First-principles data

Task: estimate the r²SCAN+SOC result for Ca3Mg2Ga in Cmmm, no. 65.
Answer: DOS near EF (about ±0.4 eV) 0.621 states/eV per atom

Task: estimate the rMS-RPBEl result for a Mo-for-vanadium substitution (Mo_{V}) (site 1 of 2) in TiTaV2O6 in R3, no. 146 (1 out of 8).
Answer: near-EF spin polarization -15.75 %, total magnetic moment per cell 19 μ_B and largest local magnetic moment (spin contribution) 2.408 μ_B

Q: What does r²SCAN+D4 give for a Cd-for-Cu substitution (Cd_{Cu}) in CaCu2O4 in Pmna, no. 53 (1 out of 8)?
A: The total magnetic moment per cell is 1 μ_B and the largest local magnetic moment (spin contribution) is 0.372 μ_B.

Task: estimate the r²SCAN+SOC result for Hf3Rh2In3 in P31m, no. 157.
Answer: DOS near EF (about ±0.4 eV) 0.415 states/eV per atom

Q: What does r²SCAN+SOC give for the (0001) surface of Rh3In4 in R-3m (7.2 Å film)?
A: The electron work function is 4.23 eV.

Task: estimate the r²SCAN+SOC result for a Ga-for-Zn substitution (Ga_{Zn}) in BaLaAu2Zn2 in P-3m1, no. 164 (1 out of 8).
Answer: substitution energy E_sub -0.31 eV

Q: What does DFT-r2SCAN give for NbTaW7 in Fmm2?
A: The volume is 16.3 Å^3/atom.

Q: What does DFT-r2SCAN give for Ga5SbAs2Se3 in Pmm2, no. 25?
A: The isotropic aggregate VS is 2.321 km s⁻¹ and the Debye temperature ΘD from the average sound velocity is 261.8 K.

Task: estimate the DFT-PBEsol result for CsRbSrSn2S4 in Cm, no. 8.
Answer: me* 0.40 m0

Task: estimate the DFT-r2SCAN result for a (100) slab of BaPtNiAl5 in Imm2, no. 44 (4.1 Å thin film).
Answer: computed band gap 0.00 eV

Task: estimate the DFT-PBEsol result for Cs3Te2Se2 in P-1, no. 2.
Answer: DOS near EF (about ±0.2 eV) 0.223 states/eV per atom

Q: What does r²SCAN-L give for a (101) slab of ScTa2Ga4 in I4/mmm, no. 139 (8.4 Å thin film)?
A: The electron work function is 4.54 eV.

Q: What does DFT-r2SCAN give for a (110) slab of HfZrRuCo in F-43m, no. 216 (4.5 Å thin film)?
A: The nearest-neighbor distance averaged over all atoms is 2.585 Å, the film thickness (nucleus to nucleus) is 2.372 Å and the smallest interatomic separation is 2.583 Å.

Q: What does DFT (LDA) give for a Zn-for-Nb substitution (Zn_{Nb}) in rhombohedral perovskite potassium niobate (1 out of 7)?
A: The total magnetic moment per cell is 1.002 μ_B and the largest local magnetic moment (spin contribution) is 0.064 μ_B.

Task: estimate the DFT-r2SCAN result for a (001) slab of Zr2BN in Cmcm, no. 63 (8.0 Å thin film).
Answer: specific surface energy 2.64 J/m²

Q: What does PET-OMat-S (machine-learned potential) give for MgRh3In2 in P-3m1, no. 164?
A: The formation energy from the elements is -0.51 eV per atom.